Q: What does SG4 give for a neutral V_Ti center (next to 6 Al and 6 Ti) in hexagonal Ti₂Al (P-62m) (36-atom cell, Al-rich) (remark: doubtful: it includes the strain energy of another functional's geometry)?
A: The formation energy E_f is 2.59 eV.

Task: estimate the HSE result for a neutral V_Bi center in tetragonal LiBaBi (P4/nmm) (24-atom cell, from the pure elements) (remark: doubtful: it includes the strain energy of another functional's geometry).
Answer: formation energy E_f 3.71 eV